DFT results

- aniline adsorbed on bare Co(0001), coverage 1.19 per nm², intact: rev-vdW-DF2 shortest C(adsorbate)-Co(surface) bond length 2.02 Å
- Al/Co-terminated CoAl(110) with adsorbed cyclo-C(CCH)CCHCHCH: rev-vdW-DF2 shortest adsorbate-to-substrate C–Co bond distance 1.94 Å, shortest adsorbate-to-substrate C–Al bond distance 2.08 Å, d_max(C-C) within the adsorbate 1.49 Å